Calculated properties

When the reaction cyclo[CH(CH(CH3)2)CH2CH2CH(CH3)CH2CH2]* → cyclo[C(CH(CH3)2)CH2CH2CH(CH3)CH2CH2]* + H* on Ru(10-15) is calculated with harmonic transition-state theory on optB88-vdW//rev-vdW-DF2 (remark: the same calculation in rev-vdW-DF2 missed its lab check on barriers), the log10 of the forward rate constant in s⁻¹ (200 °C) is 5.1, the log10 of the forward rate constant in s⁻¹ (300 °C) is 6.4, the log10 of the forward rate constant in s⁻¹ (400 °C) is 7.4, the log10 of the backward rate constant in s⁻¹ (300 °C, per site at unit coverages) is 4.4 and the log10 of the reaction probability per collision from the gas (300 °C) is 0.0.
We ran r2SCAN+rVV10 on the etch step (*Si)2(*SiH)SnF + HF(g) + H2O(g) → (*Si)(*SiH)SnF2 + *SiH + H2O(g) (HF breaking the Sn-Si back bond, with H2O as the proton's relay; Sn in place of the reacting Si atom) on Si(100)(2×1)-H, one H atop each dimer atom (1.18 nm^2 surface supercell) (remark: this method missed its lab check on barriers) and found that its activation barrier (from the adsorbed state) is 1.52 eV, its transition-state energy (relative to the separated reactants) is 0.38 eV and its reverse barrier (from the adsorbed products) is 1.05 eV.
We ran r2SCAN+rVV10 on a 5-layer stack of WSe2 in AbA BcB CbC BaB AbA stacking (stacking sequence read from the bottom up, capital letters denote anions) (remark: not checked against measurements) and found that its conduction band minimum relative to the vacuum above (at 0.53 of the way from Γ to K) is -3.872 eV, its share of the conduction band minimum on layer 1 from the bottom is 14 %, its share of the conduction band minimum on layer 2 from the bottom is 31 %, its share of the conduction band minimum on layer 3 from the bottom is 34 %, its share of the conduction band minimum on layer 4 from the bottom is 16 % and its share of the conduction band minimum on layer 5 from the bottom is 5 %.
We ran PBEsol ΔSCF on HSE06 geometries on a Si atom (bonded to 4 O at 1.59 to 1.63 Å; 1.6 Å into the amorphous SiO2 from the interface) in a stack of SiO₂ layer on the (001) surface of silicon (remark: atoms' shifts narrowly missed their lab check; one small model of the interface; the frozen core made Si's shifts 12% too large in test molecules; includes this model's interface dipole) and found that its core-level Si 2p binding-energy shift (relative to the mean line inside the Si) is 3.41 eV, its initial-state part of the Si 2p shift (relative to the mean line inside the Si) is 1.36 eV and its final-state (screening) part of the Si 2p shift (relative to the mean line inside the Si) is 2.05 eV.
We ran PBEsol ΔSCF on r2SCAN+rVV10 geometries on a surface Zn atom (bonded to 3 O, and to O of the adsorbate; 1.6 Å below the adsorbate-free surface's top heavy atom) beside intact adsorbed H2O on bare amorphous InGaZnO4 (coverage 0.86 per nm²) (remark: its lab check passed, but had no case like this; one small patch, and a learned potential made the glass; at best metastable, as a reacted form is lower) and found that its core-level Zn 2p3/2 binding-energy shift (relative to the substrate's own line) is 0.45 eV.
When CH₄ adsorbed on hydroxylated m-HfO₂(001), 7.6 bridging OH nm⁻² (associative (non-dissociative) adsorption at 0.95 nm⁻²) is calculated with r2SCAN+rVV10, the net Bader charge on the adsorbate is 0.00 e and the vacuum level shift on adsorption is -0.08 eV.
When the reaction [C2H5O]* + Ru(EtCp)2 → EtCp* + [C2H5O]Ru(EtCp) (Ru(EtCp)2 = bis(ethylcyclopentadienyl)ruthenium) at a full inhibitor layer of ethanol (bound by EtOH + OH* → C2H5O* + H2O; 4.7 per nm²), less one molecule per cell, on amorphous Ta₂O₅ film surface with an areal OH density of 4.7/nm² (simulation cell cross-section 1.27 nm²) is calculated with ωB97M-V//r2SCAN+rVV10 (remark: not checked against measurements; one patch of a glass that a learned potential made; the slab has a lower form), the reaction energy (from the separated reactants to the separated products) is 2.64 eV.
When a silver dopant on a gallium site (Ag_Ga) in GaN (gallium mononitride) is calculated with HSE06 hybrid DFT, the distance from the Ag atom to its nearest neighbour, N (charge +1) is 2.13 Å, the displacement of the Ag atom from the lattice site (charge +1) is 0.02 Å, the distance from the Ag atom to its nearest neighbour, N (charge 0) is 2.14 Å, the displacement of the Ag atom from the lattice site (charge 0) is 0.05 Å, the distance from the Ag atom to its nearest neighbour, N (charge -1) is 2.15 Å and the displacement of the Ag atom from the lattice site (charge -1) is 0.07 Å.
We ran RPBE on r2SCAN geometries on Ta_W in a-W₄N (site average) (remark: not checked against measurements; a learned potential made the glass; sites were chosen for an easy hop of the host's atom) and found that its barrier to hop into a neighbouring W vacancy is 0.59 eV.
When I substituting for one Ir atom 2.2 Å beneath the stepped Ir(211) surface is calculated with rev-vdW-DF2 (remark: metastable, as a structure with a displaced host atom lies over 1 eV lower), the height of I above the clean surface's top atoms is -1.95 Å, the displacement of I from the lattice site is 0.31 Å, the distance from I to the nearest Ir is 2.59 Å, the Bader charge of I is 0.62 e and the largest displacement of a host atom is 0.20 Å.
We ran r2SCAN+rVV10 on yttrium-doped HfO₂ in the polar Pca2_1 phase, Y on 12.5% of cation sites with compensating V_O on 3.12% of O sites (stress-free, single Hf₂₈Y₄O₆₂ special quasirandom structure, collective polarization reversal through the nonpolar tetragonal intermediate) (remark: not checked against measurements) and found that its switching barrier is 39.0 meV per formula unit and its energy of the reversed state relative to the start, with the dopants left in place is 35.3 meV per formula unit.
We ran PBE0-D3(BJ)//ωB97X-D3(BJ) on the gas-phase dissociative ionization e⁻ + SiMe3Et → SiMe2Et + CH3⁺ + 2 e⁻ (remark: not checked against measurements) and found that its thermochemical threshold energy at 0 K is 13.77 eV.
When RuO4 adsorbed on a full inhibitor layer of hexafluoroacetylacetone (enol) (bound by Hhfac + NH2* → C5HO2F6* + NH3; 1.7 per nm²) on a-Si₃N₄ with 4.3 NH₂/nm² and 4.3 NH/nm² (simulation cell cross-section 1.16 nm²) is calculated with transition-state theory on r2SCAN+rVV10 (remark: not checked against measurements; one patch of a glass that a learned potential made; the slab has a lower form; with estimated vibrations), the Arrhenius activation energy of molecular desorption (250 °C) is 0.37 eV, the log10 of the prefactor of molecular desorption in s⁻¹ (250 °C) is 15.4, the log10 of the rate constant of molecular desorption in s⁻¹ (150 °C) is 10.9, the log10 of the rate constant of molecular desorption in s⁻¹ (250 °C) is 11.8 and the log10 of the rate constant of molecular desorption in s⁻¹ (350 °C) is 12.4.
When the splitting of the Si–Si bond of the SiGe model cluster SiH₂(OH)-Si(SiH₃)(GeH₃)₂ with water as both reactant and solvent (microsolvated by 3 additional waters, in pure water, associative channel, not the lowest located) is calculated with LC-ωPBE-D3(BJ)/SMD//B3LYP-D4 (remark: this method missed its lab check), the Gibbs energy barrier at 25 °C (largest rise from the reactants or any minimum reached first) is 99.1 kJ/mol.
We ran ωB97M-V//ωB97X-D3(BJ) on the gas-phase dissociative ionization e⁻ + NbO(OMe)3 → NbO(OMe)2 + OCH3⁺ (rearranged) + 2 e⁻ (remark: not checked against measurements) and found that its thermochemical threshold energy at 0 K is 11.70 eV.
We ran r2SCAN+rVV10 on the reaction In(OCH3)3* → In vacancy + In(OCH3)3(g) at a top In atom (originally bonded to 3 O and 3 F) on fluorinated bixbyite In2O3(111), with 3.4 F per nm² (1.78 nm² cell) (remark: not checked against measurements) and found that its desorption energy of the etch product is 7.33 eV.